Simulation summary

[r2SCAN+rVV10//rev-vdW-DF2] scission of surface-bound Ru(C2H5)(CO)2 into surface-bound Ru(CO)2 and C2H5 on Ru(0001) (remark: the same calculation in rev-vdW-DF2 missed its lab check): forward barrier Ea,fwd, referenced to the adsorbed reactant = 0.96 eV
[RPBE//rev-vdW-DF2] dissociation of adsorbed MoBr4 into adsorbed MoBr3 and Br on Mo(321) (remark: it probably has a faster way to split; further bonds break past the saddle): forward barrier Ea,fwd, referenced to the adsorbed reactant = 0.07 eV, apparent activation energy relative to the gas-phase reactant = -4.28 eV